Simulation summary

## ScAgTi2O6 (I-42m)
mBJ results
remark: doubtful
mh* (harmonic average over directions): 1.879 m₀

## InGaNSb (P3m1), +0.5% biaxial strain in the (0001) plane
PBEsol results
unit cell dimension a: 3.890 angstrom
lattice parameter c: 6.580 angstrom
ρ: 6.168 g/cm3
mean distance to the closest neighbouring atom: 2.186 angstrom
d_min(N–first shell): 1.932 angstrom
maximum distance from N to its first-shell neighbors: 1.932 angstrom

## wurtzite GaP (P63mc)
PBE results
lowest zone-center optical phonon frequency (negative if imaginary): 76.88 cm-1

## CdZnF4, sheet, +2.4% uniaxial strain along a shortest lattice vector
PBEsol results
remark: doubtful
mh* (harmonic average over directions): 2.991 m₀